Compound	Symmetry	System	Method	Theoretical energy gap [eV]
Sr2Ca2Cu(PO4)3	I-4, No. 82	-	HSE06 hybrid DFT	4.36
lanthanum oxytelluride	I4/mmm, No. 139	start: r²SCAN	GW (G₀W₀@r²SCAN)	3.33
cadmium sulfate	Cmcm, No. 63	-	HSE06 hybrid DFT	4.99
KTh2O2Te2Cl	P4/nmm, No. 129	-	DD-RSH-CAM with spin-orbit coupling	1.17
CdSc2Se4	Fd-3m	-	G0W0 with spin-orbit coupling	1.71
TiVO4	C2/m, No. 12	-	r2SCAN meta-GGA	0.70
Ag7BeCdIn23As16Se16	P-42m	-	HSEsol	0.52
Ta4W18SbP	P4mm, No. 99	-	DFT (PBEsol)	0.00
Rb3Rh2I9	P6_3/mmc, No. 194	-	vdW-DF-cx	0.82
Ca11Sb12O41	P3m1, No. 156	-	HSE06 hybrid DFT	0.40
LiBiSe2	P-3m1, No. 164	-	G0W0 with spin-orbit coupling	1.06
CaMg2Mn2(CN2)5	P-1	-	HSE06 hybrid DFT	3.96